Simulation summary

RhTeBr (space group P21/m) was studied in HSE06+D3, where its calculated minimum direct energy gap equals 1.529 eV.
Beryllium substituting for tin in manganese distannide (space group I4/mcm) (substituted fraction x = 1/16) was studied in r²SCAN (remark: doubtful), where its ΔE_sub equals 0.96 eV.
A neutral yttrium antisite on the calcium site in CaY2Se4 (space group P2/m) (supercell size: 28 atoms) was studied in r²SCAN, where its average displacement of first-nearest-neighbor atoms away from the defect site equals -0.061 angstrom and its maximum change in position of a host atom equals 0.072 angstrom.
Within LDA, P substituting for In in delafossite AgInO2 (space group R-3m) (1 in 7) is found to have a calculated HOMO-LUMO energy gap ΔE_HL of 0.000 eV.
A neutral copper antisite on the sulfur site (site 1 of 3) in Ba2UCu2S5 (space group C2/m) (30-atom host supercell, chemical potentials taken from the elemental phases) was studied in PBEsol, where its ΔE_f equals 4.09 eV.
Arsenic substituting for selenium (10-fold site) in Sr2Bi2O2Se3 (space group C2/m) (substituted fraction x = 1/9) was studied in r²SCAN, where its cell parameter a equals 13.58 angstrom, its lattice parameter b equals 4.083 angstrom, its c-axis lattice parameter equals 9.608 angstrom, its doped-site bond distance d_avg, averaged over the 10 nearest neighbours equals 3.225 angstrom and its change in average atomic volume equals -0.443 %.
Within PBEsol, the (11-20) facet of SrCrF6 (space group R-3m) (3.6 Å slab) is found to have an ionisation energy of 6.74 eV.
NbWSe4 (space group Pm) was studied in rVV10, where its electronic density of states near the Fermi level (within about 0.4 eV) equals 0.506 states/eV per atom.
A sheet of TaSnS4 (space group C2/m) (1 layer) was studied in rVV10, where its electronic density of states near the Fermi level (within about 0.2 eV) equals 0.425 states/eV per atom.
A neutral vacancy on the lithium sublattice (8-fold site) in Li9NS3 (space group Pm-3m) (52-atom host supercell, chemical potentials taken from the elemental phases) was studied in MACE-MPA-0 (machine-learned potential), where its ΔE_f equals -0.08 eV.
Within PET-OMat-S (machine-learned potential), the (001) facet of BaCaSn (space group Pnma) (14.3 Å slab) is found to have an E_surf of 0.45 J m⁻².
Within LDA, Hf3Ti3CuTe2 (space group P-62m) (remark: doubtful: it includes the strain energy of another functional's geometry) is found to have a formation energy from the elements of -0.35 eV atom⁻¹.